DFT results

r²SCAN predicts that tetragonal intermetallic MgCu<sub>4</sub>ZnIn<sub>2</sub> (space group P4/mmm) has a ħω_p of 7.67 eV, an rms Fermi velocity ⟨v_F²⟩^(1/2) of 13.5 ×10⁵ m/s, a product of resistivity and mean free path of 11.5 ×10⁻¹⁶ Ω m², an ω<sub>p</sub>,min of 7.20 eV, a maximum plasma energy ħω_p of 7.90 eV and an electrical resistivity times electron mean free path (ρ·λ) for transport along the best axis of 10.8 ×10⁻¹⁶ Ω m².

r²SCAN shifted to the HSE06 gap predicts that double perovskite LiSr<sub>2</sub>ReO<sub>6</sub> (space group I4/m) has a zero-frequency electronic refractive index of 2.22, an optical permittivity ε<sub>opt</sub> of 4.93, a n(589 nm) of 2.34, a long-wavelength refractive-index anisotropy of 0.003, a birefringence at a wavelength of 589 nm of 0.006 and an Abbe number of 13.

r²SCAN predicts that tetragonal NaBrF<sub>4</sub> (space group I4/mcm) has an energy above hull (E<sub>hull</sub>) of 0.0 meV per atom, an energy of cohesion of 2.66 eV/atom and a density of 3.50 g/cm3.

r²SCAN+rVV10 predicts that monoclinic indium tantalum selenide (InTaSe<sub>4</sub>) (space group C2/m) has a CIELAB lightness L* of 72, a CIELAB red-green coordinate a* of -4, a CIELAB b* (+ yellow, − blue) of 14 and a CIELAB chroma C* of 15.

r²SCAN+rVV10 gives SrHgRe2O8 (space group C2/m) a hole effective mass along the c axis of 4.6 m₀, an effective hole mass parallel to a of 10 m₀ and a hole mass along the b-axis of 12 m₀.

r²SCAN predicts that CoNi2Sb6 (space group P-31m) has an absorptive part of the interband relative permittivity at 0.5 eV of 14, an absorptive part of the interband relative permittivity at 0.75 eV of 20, an absorptive part of the interband relative permittivity at 1 eV of 24, an absorptive part of the interband relative permittivity at 1.25 eV of 31, an absorptive part of the interband relative permittivity at 1.5 eV of 50 and an absorptive part of the interband relative permittivity at 2 eV of 49.

r²SCAN+U predicts that monoclinic rubidium plutonium niobium oxide (RbPuNbO<sub>6</sub>) (space group C2) has a mean atomic volume of 19.2 Å3/atom.

r²SCAN gives orthorhombic intermetallic ScNbRu<sub>2</sub> (space group Pmma) an unscreened Drude plasma frequency ħω_p of 4.23 eV, a minimum Drude plasma frequency over polarization directions of 3.60 eV, a first (lowest) plasmon energy of 11.47 eV, a total solar absorptance of an opaque surface of 43 %, a luminous transmittance of a 10 nm thick film of 14 % and a hyperbolic window width of 0.00 eV.

r²SCAN predicts that monoclinic intermetallic Ta<sub>4</sub>RhPt<sub>3</sub> (space group C2/m) has a shear modulus G of 120 GPa, an E of 312 GPa, a Poisson's ratio ν of 0.30, a density of 18.3 g/cm3, a B of 265 GPa and a universal elastic anisotropy index of 1.6.

r²SCAN+rVV10 predicts that monoclinic barium silver oxide (Ba<sub>8</sub>AgO<sub>2</sub>) (space group C2/c) has a Ba 5d PDOS at E<sub>F</sub> (states/eV/Ba atom) of 0.82, an Ag 4d PDOS at E<sub>F</sub> (states/eV/Ag atom) of 0.024 and an O 2p PDOS at E<sub>F</sub> (states/eV/O atom) of 0.069.

HSE predicts that monoclinic sodium chromium vanadium oxide (Na<sub>3</sub>Cr<sub>2</sub>VO<sub>6</sub>) (space group C2/m) has a calculated direct band gap of 2.82 eV.

r²SCAN shifted to the HSE06 gap gives orthorhombic calcium silver zirconium fluoride (CaAg<sub>2</sub>ZrF<sub>8</sub>) (space group Pmmm) an index of refraction along a at a wavelength of 589 nm of 1.61, a refractive index along the b axis at 589 nm of 1.62 and a refractive index n in the crystallographic c direction at λ = 589 nm of 1.62.

r²SCAN+rVV10 gives Tl2TaBr4Cl2 (space group C2/m) a m<sub>e</sub>* of 5.00 m₀.

r²SCAN predicts that rhombohedral intermetallic SrCa<sub>3</sub>Rh<sub>8</sub> (space group R3m) has an E<sub>form</sub> of -0.39 eV/atom.

r²SCAN gives tetragonal intermetallic Sc<sub>3</sub>Sn<sub>2</sub> (space group P4/mbm) a principal component of the electric field gradient at the tin site of 13.3 ×10²¹ V/m² and a tin electric field gradient (EFG) asymmetry parameter of 0.28.

r²SCAN gives orthorhombic Nd<sub>7</sub>VO<sub>4</sub>Se<sub>8</sub> (space group Pbam) a depth of the other spin channel's band edge below the valence band maximum of 0.81 eV and an opposite-spin conduction band edge above the CBM of 0.39 eV.

r²SCAN predicts that orthorhombic Sc<sub>4</sub>O<sub>4</sub>Se<sub>3</sub> (space group Amm2) has an average QTAIM charge of Sc of 2.02 e, an average QTAIM charge of O of -1.36 e and an average QTAIM charge of Se of -0.88 e.

r²SCAN gives tetragonal beryllium cadmium tin phosphide (BeCdSn<sub>2</sub>P<sub>4</sub>) (space group I-4) a shear modulus G of 41.1 GPa, an E of 104 GPa, a Poisson's ratio ν of 0.26, a density of 4.44 g/cm3, a B of 71.6 GPa and a universal elastic anisotropy index of 0.49.

r²SCAN+rVV10 gives monoclinic strontium copper manganese telluride (SrCuMnTe<sub>3</sub>) (space group P2<sub>1</sub>/m) a volume magnetization μ<sub>0M</sub> of 0.29 T and a degree of spin polarisation at the Fermi energy of 81 %.

r²SCAN gives cubic intermetallic ScMgNi<sub>2</sub> (space group Fm-3m) an E<sub>form</sub> of -0.30 eV/atom.

r²SCAN+U predicts that Co2Ge3O8 (space group C2/m) has a bulk elastic modulus of 169 GPa.

r²SCAN gives YNi4ZnSn2 (space group R-3m) (remark: metallic, and in good metals electrons carry most of the heat) a B/G of 2.81, a P-wave velocity V<sub>P</sub> of 4.59 km s⁻¹, a shear sound velocity of 2.25 km s⁻¹, an average sound velocity of 2.53 km s⁻¹, a Debye temperature T<sub>D</sub> of 300 K and a minimum lattice thermal conductivity of 0.80 W/mK.

r²SCAN gives tetragonal intermetallic TaNb<sub>8</sub> (space group I4/mmm) a shear modulus G of 30.8 GPa, an E of 87.4 GPa, a Poisson's ratio ν of 0.42, a density of 9.45 g/cm3, a B of 178 GPa and a universal elastic anisotropy index of 1.6.

r²SCAN+U+rVV10 gives rhombohedral manganese zirconium chloride (MnZrCl<sub>6</sub>) (space group R-3) a mean atomic volume of 23.9 Å3/atom.

r²SCAN+rVV10 gives Rb2Li2P2Se6 (space group C2/m) an energy offset between the first and second valence bands of 0.22 eV.

r²SCAN+rVV10 predicts that monoclinic barium palladium antimonide (Ba<sub>3</sub>Pd<sub>2</sub>Sb<sub>4</sub>) (space group C2/m) has an E<sub>form</sub> of -0.97 eV/atom.

r²SCAN+rVV10 shifted to the HSE06 gap predicts that K2HgNpS4 (space group P2/m) has a zero-frequency electronic refractive index of 2.37, an optical permittivity ε<sub>opt</sub> of 5.60, a n(589 nm) of 2.53, a long-wavelength refractive-index anisotropy of 0.268, a birefringence at a wavelength of 589 nm of 0.446 and a lowest photon energy with direct absorption coefficient α<sub>dir</sub> ≥ 1 μm⁻¹ of 2.00 eV.

r²SCAN gives orthorhombic intermetallic ScRhPtCu (space group Pmmm) a principal component of the electric field gradient at the copper site of -2.52 ×10²¹ V/m², a copper electric field gradient (EFG) asymmetry parameter of 0.28, a Cu NQCC (absolute value) of 13.4 MHz and a highest nuclear quadrupole resonance frequency of copper of 6.79 MHz.

r²SCAN gives tetragonal intermetallic Mg<sub>4</sub>TaPd<sub>5</sub> (space group P4/mmm) a Ta 5d PDOS at E<sub>F</sub> (states/eV/Ta atom) of 1.22 and a Pd 4d PDOS at E<sub>F</sub> (states/eV/Pd atom) of 0.14.

r²SCAN gives orthorhombic calcium manganese nitride (CaMnN<sub>2</sub>) (space group Pnma) a DOS at the Fermi level of 0.28 per eV per atom.

r²SCAN predicts that monoclinic intermetallic Sr<sub>3</sub>CuAg (space group C2/m) has a 11 component of the elastic stiffness tensor in Voigt notation of 31.3 GPa, a 12 component of the elastic stiffness tensor in Voigt notation of 12.1 GPa, a 13 component of the elastic stiffness tensor in Voigt notation of 10.5 GPa, a 22 component of the elastic stiffness tensor in Voigt notation of 38.9 GPa, a 23 component of the elastic stiffness tensor in Voigt notation of 13.0 GPa and a 33 component of the elastic stiffness tensor in Voigt notation of 35.5 GPa.

r²SCAN predicts that monoclinic calcium cadmium arsenide (Ca<sub>2</sub>Cd<sub>2</sub>As<sub>3</sub>) (space group C2/m) has an energy offset between the first and second valence bands of 0.23 eV.